Calculations on Zn₃Cu₄MgLa₂ (P4̄m2, tetragonal) with r2SCAN yield an absorption cross section per unit volume of a small sphere in water from 400 to 700 nm of 28 μm²/μm³ and an absorption cross section per unit volume of a small sphere in water from 700 to 1350 nm of 3.4 μm²/μm³.